First-principles data

r2SCAN on r2SCAN+rVV10 geometries run on silanol-terminated SiO₂ (α-cristobalite, (101) face) with 4.9 single ≡Si–OH sites per nm², O atom (in a molecule with no bond to the surface; bonded to H and O; accepting an H bond from O) of intact adsorbed H2O2, coverage 0.61 per nm² (remark: less sure, as electrons probably drifted into a level that the hole pulls down) finished: Bader charge of O with the core hole (hole charge included) = -0.43 e, screening electrons gained by the adsorbate with the core hole (Bader count, which overstates charge transfer) = 0.22
scalar-relativistic CCSD(T) run on Ba + Lu system (two neutral atoms in free space), lowest electronic state found, relative to the separate atoms (remark: not checked against measurements) finished: interaction potential at an internuclear distance of 2.2 Å = 3.683 eV, interaction potential at an internuclear distance of 2.4 Å = 1.728 eV, interaction potential at an internuclear distance of 2.6 Å = 0.931 eV
PBE0-D3(BJ) run on gaseous BH3(NMe3) finished: central-atom-to-ligand B-H distance = 1.214 Å, central-atom-to-ligand B-N distance = 1.630 Å, IAO charge on the central B = -0.41 e, q(B) of the central atom from Bader analysis = 1.84 e
r2SCAN+rVV10 run on amorphous Si3N4 with 4.3 F and 4.3 NH per nm², etch step (*N)2SiF2 + H2O(g) → (*N)SiF2(OH) + *NH (H2O breaking the Si-N back bond; once the site has reacted with 1 HF), at a site where one Si atom starts bonded to F at 1.58, F at 1.58, N at 1.73, N at 1.74 Å, 1.16 nm² cell (remark: one patch of a glass that a learned potential made; one site of one small amorphous model; the surface is metastable, as it has a lower form) finished: ZPE correction to the activation energy from the adsorbed state = -0.08 eV, zero-point energy correction to the transition-state energy, relative to the separated reactants = -0.01 eV, zero-point energy correction to the pre-reaction adsorption energy = 0.07 eV
rev-vdW-DF2 run on Ru(EtCp)2 adsorbed on Ru(0001) precovered with 0.6 (EtCp) per nm², 1.59 nm² cell finished: q_ads (Bader) = -0.04 e, Δφ on adsorption = -0.77 eV, harmonic ν_max of the adsorbate = 3147 cm⁻¹
DD-PBE0 on HSE06 geometries run on monoclinic HfO₂, Cr substituting for Hf (Cr_Hf), charge +2, spin 1, about C1 symmetry, nucleus: O with 1 Cr at 1.65 Å and 2 Hf at 2.30 to 2.81 Å, 1.65 Å from the atom with the most spin (remark: a lower, rearranged state exists) finished: ¹⁷O isotropic hyperfine coupling constant = -0.48 MHz, electron–nuclear dipolar coupling constant T for ¹⁷O (A∥ = A_iso + 2T) = 6.34 MHz, ¹⁷O quadrupolar coupling constant C_Q = -1.46 MHz, atomic spin population (Voronoi partitioning) = -0.094 electrons
RPBE//rev-vdW-DF2 run on step in which adsorbed MoO₂F₂ and adsorbed H react to give adsorbed MoO₂F and adsorbed HF on Mo(110) (remark: only an estimate, as no saddle converged) finished: activation energy relative to the separately adsorbed reactants = 2.00 eV
r2SCAN+rVV10//rev-vdW-DF2 run on the reaction Al(Me-amd)(CH3)* → Al(CH3)* + Me-amd* on Cu(111), Me-amd: N,N'-dimethylacetamidinate (remark: the same calculation in rev-vdW-DF2 missed its lab check) finished: activation energy (E_a) relative to the adsorbed reactant state = 0.93 eV